HISS run on substitutional N on an O site near the amorphous Al2O3/amorphous In3GaZn2O8 interface, in the amorphous In3GaZn2O8, 6.9 Å away from interface 1 (remark: one site in one model; includes a wider rearrangement of the stack; the same calculation in HSE06 missed its lab check) finished: thermodynamic transition level ε(+5/+3) relative to the valence band maximum of amorphous In3GaZn2O8 = 2.04 eV
DFT (r2SCAN) run on Ga interstitial near the amorphous HfO2/amorphous In3GaZn2O8 interface, 0.0 Å into the amorphous In3GaZn2O8 from interface 2, bonded to 4 O at charge +3, bonded to 1 Ga + 3 O at charge +1 (remark: one site in one model; one charge is only metastable; includes a wider rearrangement of the stack; not converged with the cell's size; the same calculation in HSE06 missed its lab check) finished: thermodynamic transition level ε(+3/+2) relative to the valence band maximum of amorphous In3GaZn2O8 = 3.21 eV, thermodynamic transition level ε(+3/+1) relative to the valence band maximum of amorphous In3GaZn2O8 = 2.31 eV